DFT results

r2SCAN meta-GGA predicts that a neutral vacancy on the barium sublattice in Ba₃CaSn₂ (space group Ibam) (Wyckoff position 4a at (0, 0, 0.25), Ba-rich limit) has a formation energy of the unrelaxed defect of 2.22 eV and a change in net magnetic moment of 0.0 μ_B.
r²SCAN+rVV10 predicts that a neutral vacancy on the oxygen sublattice in claudetite (arsenic trioxide) (4e site (0.14, 0.22, 0.57), under O-rich conditions) has a formation energy of the unrelaxed defect of 3.82 eV and a change in net magnetic moment of 0.0 μ_B.
r²SCAN+rVV10 predicts that a neutral vacancy on the selenium sublattice in Mo₂SeS₃ (space group P-6m2) (selenium-rich environment) has a formation energy of the unrelaxed defect of 2.78 eV and a change in net magnetic moment of 0.0 μ_B.
r2SCAN meta-GGA predicts that a neutral vacancy on the cobalt sublattice in FeCo₆Al₅ (space group Cmmm) (8n position, fractional coordinates 0, 0.17, 0.25, Co-rich chemical potential) has a formation energy of the unrelaxed defect of 1.63 eV and a change in net magnetic moment of 1.1 μ_B.
r²SCAN+rVV10 gives a neutral vacancy on the vanadium sublattice in AgVP₂S₆ (space group P2/c) (vanadium-rich environment) a formation energy of the unrelaxed defect of 5.33 eV and a change in net magnetic moment of 1 μ_B.
r²SCAN+rVV10 predicts that a neutral vacancy on the selenium sublattice in Sn₅Se₇ (space group C2/m) (2d site (0, 0.5, 0.5), under Se-rich conditions) has a formation energy of the unrelaxed defect of 1.39 eV.
r²SCAN+rVV10 predicts that a neutral vacancy on the indium sublattice in InGa₄Sb₅ (space group R3m) (indium-rich environment) has a formation energy of the unrelaxed defect of 2.81 eV.
r2SCAN meta-GGA predicts that a neutral vacancy on the tantalum sublattice in TaRu₇ (space group P-6m2) (tantalum-rich environment) has a formation energy of the unrelaxed defect of 4.52 eV and a change in net magnetic moment of 0.0 μ_B.
r2SCAN meta-GGA predicts that a neutral vacancy on the oxygen sublattice in Ag₂ZnSiO₄ (space group I-4) (oxygen-rich environment) has a formation energy of the unrelaxed defect of 4.70 eV and a change in net magnetic moment of 0.0 μ_B.
r2SCAN meta-GGA gives a neutral vacancy on the hafnium sublattice in Hf₃Cu₄Ge₂ (space group P-62m) (hafnium-rich environment) a formation energy of the unrelaxed defect of 3.05 eV and a change in net magnetic moment of 0.0 μ_B.
r2SCAN meta-GGA gives a neutral vacancy on the magnesium sublattice in MgZn₃O₄ (space group Pmn2₁) (magnesium-rich environment) a formation energy of the unrelaxed defect of 9.26 eV and a change in net magnetic moment of 2 μ_B.
r2SCAN meta-GGA gives a neutral vacancy on the boron sublattice in CuBSeS (space group Cc) (boron-rich environment) a formation energy of the unrelaxed defect of 1.75 eV.
r2SCAN meta-GGA predicts that a neutral Y vacancy in YFe2Ge2 (space group I4/mmm) (Y-rich) has a formation energy of the unrelaxed defect of 4.39 eV and a change in net magnetic moment of -0.7 μ_B.
r²SCAN+rVV10 gives a neutral vacancy on the nitrogen sublattice in MnGeON (space group P4/nmm) (nitrogen-rich environment) (remark: Another defect let the crystal relax to a form that is 36 meV per atom lower, so the crystal is unstable at 0 K, and these numbers are for the undistorted form) a formation energy of the unrelaxed defect of 2.21 eV and a change in net magnetic moment of 0.0 μ_B.
r²SCAN+rVV10 predicts that a neutral vacancy on the cesium sublattice in Cs₂LiNbS₄ (space group P-1) (under Cs-rich conditions, 2i site with fractional coordinates 0.13, 0.2, 0.16) has a formation energy of the unrelaxed defect of 4.78 eV.
r2SCAN meta-GGA gives a neutral vacancy on the nickel sublattice in Ni₂Rh₄Sn₂B (space group I4/mmm) (nickel-rich environment) a formation energy of the unrelaxed defect of 1.03 eV and a change in net magnetic moment of -0.2 μ_B.